formula  case  functional  remark  result
H₂SO₄ attack on an Al(OH)₂(H₂O)-OAl(OH)₂(H₂O) cluster representing Al₂O₃ with Al–O bond rupture in aqueous medium  pathway with the new ligand coordinating to the metal first, 3 additional explicit waters, preformed etchant complex at 1 mol/L  ωB97M-V/C-PCM//B3LYP-D4  this method missed its lab check; the change with temperature is unreliable; the metal has fewer neighbors than in many solids, so may react far more easily than its film; the metal may hold too few waters; ωB97M-V's barriers on metals are below measured ones; forms with a further bridge, which can be much lower, were left out  lg(k/s⁻¹) per bond from Eyring theory at 80 °C and c(preassociated etchant) = 1 mol/L 1.4; lg(k/s⁻¹) per bond from Eyring theory at 160 °C and c(preassociated etchant) = 1 mol/L 3.2
aqueous cleavage of the Ge-Ge bond of GeH2(GeH3)-GeH3 (a cluster model of germanium) by HF with HCl  adduct-free direct pathway, 1 M etchant as a preformed complex, 3 added explicit waters  LC-ωPBE-D3(BJ)/SMD//B3LYP-D4  this method missed its lab check; the change with temperature is unreliable; ωB97M-V's barriers for Ge and SiGe are far above those from measured etch rates  lg(k/s⁻¹) per bond from Eyring theory at 80 °C and c(preassociated etchant) = 1 mol/L -13.9